Simulation summary

Crystal & Symmetry & Case & Theory & Result \\
\hline
Sr2CrN3 & P-1 & S-on-N substitution, crystallographic site 2i, (x, y, z) = (0.13, 0.35, 0.74) & r2SCAN with HSE06 band edges & unpaired electrons (charge +1) 0.00; unpaired electrons (charge 0) 1 \\
CuC5N2H5I & P-1 & (011) surface, ending in H over H and H, from the bulk band edges & r2SCAN+rVV10 & electron affinity 3.75 eV \\
(112)-oriented NiSeO4 surface & Cmcm & O-terminated, with O beneath & r2SCAN+U & outer atoms move out from slab middle (O) 0.11 Å \\
Cs2RbInP2 & Ibam & H interstitial defect, optimal growth conditions for forming the defect & r2SCAN+rVV10 with HSE06 band edges & formation energy with Fermi level at valence band top (charge +1) -0.07 eV; formation energy with Fermi level at valence band top (charge -1) 2.19 eV \\
ZnSnSbAs & Cc & O-on-As substitution, optimal growth conditions for forming the defect & r2SCAN+rVV10 with HSE06 band edges & formation energy with Fermi level at valence band top (charge +1) 1.90 eV; formation energy with Fermi level at valence band top (charge 0) 1.99 eV; formation energy with Fermi level at valence band top (charge -1) 2.08 eV \\
Sc5Ge1.5Si1.5 & P6_3/mcm & random solid solution & DFT (r2SCAN) & mixing energy -0.2 meV/atom; interaction parameter -0.002 eV per shared site; density 3.92 g/cm³; volume above Vegard's law 0.0 % \\
Sr6YAl(BO3)6 & R-3 & Si on B's site & r2SCAN with HSE06 band edges & transition level above valence band (+1/-1) 4.76 eV; transition level below conduction band (+1/-1) 2.06 eV \\
(011)-oriented FeS6F2 surface & P-1 & S-terminated, with S and F beneath & r2SCAN+rVV10 & outer atoms move out from slab middle (S) -0.01 Å \\